N vacancy near the SiO$_{2}$/Si$_{3}$N$_{4}$ interface, layer: amorphous Si$_{3}$N$_{4}$, distance from interface 2: 6.2 Å, bonded atoms: 3 Si
functional: TASK
remark: one site in one model; a nearby site is lower; a lower state of another sort isn't counted; the same calculation in HSE06 missed its lab check
ε(+1/0) − E$_{VBM}$, a-Si$_{3}$N$_{4}$: 1.13 eV